Simulation summary

OH-covered a-SiO2 with 4.1 OH nm⁻², reaction O-H* + O-ZnMe* → (O)2Zn* + CH4 (later ligand exchange; following O-H* + ZnMe2 → O-ZnMe* + CH4; the grafted Zn is bonded to one O of the surface), surface supercell of 1.45 nm² / ωB97M-V//r2SCAN+rVV10 (remark: r2SCAN+rVV10 missed its lab check on barriers; may be largely strain; one patch of a glass that a learned potential made) / forward activation energy 1.37 eV / E_a,rev (from adsorbed products) 1.42 eV
otherwise H-covered Si(001)-2×1, reaction SiH2Cl* + H* → SiH2* + HCl(g) (elimination from an adsorbed fragment; the group's Cl leaves with the other site's H, and its Si atom bonds to that site) at neighbouring atoms of two dimers in one row (Si-SiH2Cl and Si-H), 2.36 nm² cell / ωB97M-V//r2SCAN+rVV10 (remark: not checked against measurements) / activation energy from the start of the reaction path 3.20 eV / E_a,rev (from adsorbed products) 1.16 eV / effective energy barrier including the desorption step (largest climb from any state to any later state) 3.20 eV